DFT results

Q: What does r2SCAN give for the (110) surface of GeNiRh2 (Fm-3m, No. 225) (6.2 Å thick film)?
A: The N(E) within ~0.2 eV of EF is 0.596 states/eV per atom, the spin polarisation of the electronic states near the Fermi level is -44.19 % and the highest spin moment of any atom is 1.096 μB.

Task: estimate the PBEsol+SOC result for the (110) surface of Fe4NiPt3 (P4/mmm, No. 123) (3.8 Å thick film).
Answer: N(E) within ~0.2 eV of EF 1.064 states/eV per atom, highest spin moment of any atom 3.013 μB and largest magnitude of the atomic orbital moment μL 0.079 μB

Task: estimate the PBEsol result for the (11-20) surface of AuScSi (P-6m2, No. 187) (4.2 Å thick film).
Answer: N(E) within ~0.2 eV of EF 0.822 states/eV per atom

Q: What does HSE06 give for the (100) surface of AsYZr (P4/nmm, No. 129) (6.1 Å thick film)?
A: The N(E) within ~0.2 eV of EF is 0.678 states/eV per atom.

Task: estimate the r2SCAN result for the (100) surface of AuSi2SrZn (I-4m2, No. 119) (8.5 Å thick film).
Answer: N(E) within ~0.2 eV of EF 0.337 states/eV per atom

Task: estimate the LDA result for the (100) surface of Au9Sn (C2/m, No. 12) (9.3 Å thick film) (remark: doubtful).
Answer: N(E) within ~0.2 eV of EF 0.268 states/eV per atom

Task: estimate the LDA result for the (100) surface of Hf2N3Ti (P21/m, No. 11) (5.4 Å thick film).
Answer: N(E) within ~0.2 eV of EF 0.464 states/eV per atom

Task: estimate the LDA result for the (11-20) surface of NScSnTi (P63mc, No. 186) (7.9 Å thick film).
Answer: N(E) within ~0.2 eV of EF 0.588 states/eV per atom

Q: What does r2SCAN+D3(BJ) give for AuCu4Sc5 (P4/mmm, No. 123)?
A: The N(E) within ~0.2 eV of EF is 0.657 states/eV per atom.

Q: What does vdW-DF-cx give for the (100) surface of NbNiSi (Pnma, No. 62) (9.3 Å thick film)?
A: The N(E) within ~0.2 eV of EF is 0.718 states/eV per atom.

Task: estimate the PBEsol result for a thin (11-20)-oriented layer of SnYbZn (ca. 9 Å thick, outermost tin exchanged for indium) (remark: doubtful).
Answer: N(E) within ~0.2 eV of EF 1.780 states/eV per atom

Task: estimate the BEEF-vdW result for Ir2CoAl4 (R-3m).
Answer: N(E) within ~0.2 eV of EF 0.559 states/eV per atom

Q: What does HSE06 give for BiLaTeY (R3m, No. 160)?
A: The N(E) within ~0.2 eV of EF is 0.365 states/eV per atom and the mean Fermi speed is 7.344 10⁵ m/s.

Task: estimate the OFR2 result for Cu4RhZn5 (P4/mmm, No. 123).
Answer: N(E) within ~0.2 eV of EF 0.276 states/eV per atom

Task: estimate the HSE06 result for ordered Hf0.5Zr0.5NbN2 (P3m1, No. 156).
Answer: N(E) within ~0.2 eV of EF 0.158 states/eV per atom

Q: What does r2SCAN+SOC give for the (100) surface of TaNb2Ru5 (Pbam) (13.5 Å film)?
A: The N(E) within ~0.2 eV of EF is 0.614 states/eV per atom.

Q: What does HSE06 give for the (110) surface of AgGaSc2 (P4/mmm, No. 123) (4.7 Å thick film)?
A: The N(E) within ~0.2 eV of EF is 0.582 states/eV per atom.

Q: What does r2SCAN+SOC give for the (11-20) surface of SrIrZnSn (R3m) (8.8 Å film)?
A: The N(E) within ~0.2 eV of EF is 0.414 states/eV per atom.

Q: What does HSE06 give for BiMg5 (P-62m, No. 189) (remark: doubtful)?
A: The N(E) within ~0.2 eV of EF is 0.443 states/eV per atom.

Q: What does r2SCAN+SOC give for AgIrScZr (F-43m, No. 216)?
A: The N(E) within ~0.2 eV of EF is 0.755 states/eV per atom and the mean Fermi speed is 3.123 10⁵ m/s.

Task: estimate the PBEsol result for the (10-10) surface of As2Cr3Fe3Ge (P-62m, No. 189) (10.2 Å thick film).
Answer: N(E) within ~0.2 eV of EF 0.894 states/eV per atom, spin polarisation of the electronic states near the Fermi level 20.75 % and highest spin moment of any atom 2.749 μB

Task: estimate the r2SCAN result for the (010) surface of PtSeTe (P21/m, No. 11) (3.9 Å thick film) (remark: doubtful).
Answer: N(E) within ~0.2 eV of EF 0.467 states/eV per atom

Task: estimate the PBEsol result for a 2D slab of HfNbS2Te2 (P2/m, No. 10) (2L).
Answer: N(E) within ~0.2 eV of EF 0.569 states/eV per atom

Q: What does r2SCAN+SOC give for the (100) surface of TaTi (Cmmm, No. 65) (9.3 Å thick film) (remark: doubtful: the cells may differ in a second way, such as a distortion that only some of them made, so their differences needn't come from the stated change)?
A: The N(E) within ~0.2 eV of EF is 1.528 states/eV per atom.

Q: What does r2SCAN+rVV10 give for the (0001) surface of rhombohedral nickel subsulphide (9.3 Å thick film)?
A: The N(E) within ~0.2 eV of EF is 0.813 states/eV per atom.

Q: What does vdW-DF3-opt2 give for a (100) film of La2IrGe (about 11 Å thick (on the ordered crystal's own axes), with Sc for the outermost La)?
A: The N(E) within ~0.2 eV of EF is 1.103 states/eV per atom.

Task: estimate the r2SCAN-L result for a thin (100)-oriented layer of VW (ca. 8 Å thick, outermost vanadium exchanged for zirconium).
Answer: N(E) within ~0.2 eV of EF 1.165 states/eV per atom

Task: estimate the r2SCAN+D3(BJ)-ATM result for the (11-20) surface of Ag3InMg2 (P-3m1, No. 164) (4.7 Å thick film) (remark: doubtful).
Answer: N(E) within ~0.2 eV of EF 0.335 states/eV per atom

Q: What does HSE06 give for the (11-20) surface of Y4N3 (R-3m) (5.2 Å film)?
A: The N(E) within ~0.2 eV of EF is 0.518 states/eV per atom.

Q: What does LDA give for the (010) surface of Ru3TaTi2 (Cmmm, No. 65) (13.0 Å thick film)?
A: The N(E) within ~0.2 eV of EF is 0.646 states/eV per atom.

Q: What does r2SCAN give for the (110) surface of AuCu8 (I4/mmm) (10.9 Å film) (remark: doubtful)?
A: The N(E) within ~0.2 eV of EF is 0.340 states/eV per atom.

Task: estimate the HSE06 result for the (010) surface of Cu5Pt7 (C2/m, No. 12) (8.1 Å thick film).
Answer: N(E) within ~0.2 eV of EF 0.752 states/eV per atom